HSE predicts that CsSb4O6Cl (P6/mmm) has a calculated band-gap energy of 3.88 eV.
r2SCAN with independent particles and r2SCAN's gap, at long wavelengths gives TlAu(CN)4 (C2/m) (gap: own, wavelength: 589, thickness: 500) a long-wavelength refractive index (IPA) of 1.81 and an independent-particle birefringence Δn in the long-wavelength limit of 0.321.
r2SCAN+rVV10 predicts that Y2SnCl2 (R-3m) has a magnetic moment per atom of 0.00 Bohr magnetons per atom.
r2SCAN+rVV10 gives BeAl2Te4 (I-42m) a formation energy per atom of -0.51 eV per atom.